{"compound": "CuAg₂N", "space_group": "#12", "method": "DFT (r2SCAN)", "⟨d⟩ from the N site to its 2 NNs [Å]": 1.922}